First-principles data

Formula	Space group	Case	Theory	Remark	Result
m-zirconium(IV) oxide	-	complex formed by an O vacancy and a substitutional Ti impurity at the Zr site (VO–TiZr), charge +1, spin 1/2, on the O site with 3 Zr at a mean 2.09 Å, about C1 symmetry, nucleus: O with 1 Ti at 2.12 Å and 3 Zr at 2.14 to 2.25 Å, 2.12 Å from the atom with the most spin	DFT-HSE06	-	isotropic ¹⁷O hyperfine constant A_iso -4.02 MHz; axial component of the ¹⁷O hyperfine tensor, (A∥ − A_iso)/2 -2.80 MHz; quadrupolar coupling constant χ of oxygen-17 0.44 MHz; EFG asymmetry parameter η 0.69; local spin population from Voronoi analysis 0.017 electrons; spin-up minus spin-down p occupation in the atom's PAW sphere 0.005 electrons
o-hafnium(IV) oxide	Pca2₁	complex formed by an O vacancy and a substitutional Y impurity at the Hf site (VO–YHf), charge 0, spin 1/2, on the O site with 3 Hf at a mean 2.10 Å, about C1 symmetry, nucleus: O with 4 Hf at 2.04 to 2.25 Å, 5.46 Å from the atom with the most spin	DD-PBE0 on HSE06 geometries	the electron may be partly the host's own	isotropic ¹⁷O hyperfine constant A_iso -9.58 MHz; axial component of the ¹⁷O hyperfine tensor, (A∥ − A_iso)/2 -1.57 MHz; quadrupolar coupling constant χ of oxygen-17 -1.12 MHz; local spin population from Voronoi analysis 0.010 electrons
θ-aluminum(III) oxide	-	complex formed by interstitial H and a substitutional Si impurity at the Al site (Hᵢ–Si_Al), charge +1, spin 1/2, on the Al site with 4 O at a mean 1.77 Å, about C1 symmetry, nucleus: O with 1 Si at 1.66 Å and 2 Al at 1.91 to 1.96 Å, 2.16 Å from the atom with the most spin	DD-PBE0 on HSE06 geometries	this charge is never the stable one	isotropic ¹⁷O hyperfine constant A_iso -54.6 MHz; axial component of the ¹⁷O hyperfine tensor, (A∥ − A_iso)/2 -9.99 MHz; local spin population from Voronoi analysis 0.057 electrons